{"compound": "PdNiSi2", "space_group": "Pmc21", "method": "LDA", "near-Fermi-level density of states (DOS, window half-width ≈ 0.2 eV) [states/eV per atom]": 0.260}
{"compound": "WTa2S6", "space_group": "No. 8", "system": "free-standing 2D crystal, 1 layer", "method": "optB88-vdW", "near-Fermi-level density of states (DOS, window half-width ≈ 0.2 eV) [states/eV per atom]": 0.548}
{"compound": "Al3Ag", "space_group": "No. 12", "method": "PBEsol", "near-Fermi-level density of states (DOS, window half-width ≈ 0.2 eV) [states/eV per atom]": 0.315}
{"compound": "SnAgAu2", "space_group": "No. 187", "system": "(11-20) surface, 6.3 Å film", "method": "rev-vdW-DF2", "near-Fermi-level density of states (DOS, window half-width ≈ 0.2 eV) [states/eV per atom]": 0.387}
{"compound": "ReMoS4", "space_group": "No. 8", "method": "PBE+D3(BJ)", "near-Fermi-level density of states (DOS, window half-width ≈ 0.2 eV) [states/eV per atom]": 0.441}
{"compound": "Nb2N3", "space_group": "No. 164", "method": "rev-vdW-DF2", "near-Fermi-level density of states (DOS, window half-width ≈ 0.2 eV) [states/eV per atom]": 0.366}
{"compound": "C54 TiSi2", "system": "(100) surface, 3.6 Å film", "method": "PBEsol", "near-Fermi-level density of states (DOS, window half-width ≈ 0.2 eV) [states/eV per atom]": 0.642}
{"compound": "Cu2As", "space_group": "P4/nmm", "system": "(001) surface, 11.9 Å film", "method": "LDA", "near-Fermi-level density of states (DOS, window half-width ≈ 0.2 eV) [states/eV per atom]": 0.422}
{"compound": "L11 NiCu", "space_group": "No. 166", "system": "(11-20) surface, 7.4 Å film", "method": "PBE", "near-Fermi-level density of states (DOS, window half-width ≈ 0.2 eV) [states/eV per atom]": 1.207}
{"compound": "TaZrHfSe6", "space_group": "No. 8", "system": "free-standing 2D crystal, 1 layer", "method": "PBE+D3(BJ)", "near-Fermi-level density of states (DOS, window half-width ≈ 0.2 eV) [states/eV per atom]": 0.323}
{"compound": "Ti3Mo4", "space_group": "C2/m", "system": "(110) surface, 12.7 Å film", "method": "PBE", "near-Fermi-level density of states (DOS, window half-width ≈ 0.2 eV) [states/eV per atom]": 1.199}
{"compound": "Al6Ag", "space_group": "No. 148", "system": "(11-20) surface, 3.8 Å film", "method": "PBE", "near-Fermi-level density of states (DOS, window half-width ≈ 0.2 eV) [states/eV per atom]": 0.361}
{"compound": "AgAu5", "space_group": "No. 12", "method": "PBE", "near-Fermi-level density of states (DOS, window half-width ≈ 0.2 eV) [states/eV per atom]": 0.273}
{"compound": "NiZrSi2", "space_group": "No. 31", "system": "(100) surface, 9.6 Å film", "method": "PBEsol", "near-Fermi-level density of states (DOS, window half-width ≈ 0.2 eV) [states/eV per atom]": 0.416}
{"compound": "NbWCN", "space_group": "P3m1", "system": "(11-20) surface, 7.3 Å film", "method": "r2SCAN", "near-Fermi-level density of states (DOS, window half-width ≈ 0.2 eV) [states/eV per atom]": 0.521}
{"compound": "NiCoGeSi", "space_group": "No. 11", "system": "(010) surface, 9.8 Å film", "method": "PBEsol", "near-Fermi-level density of states (DOS, window half-width ≈ 0.2 eV) [states/eV per atom]": 0.473}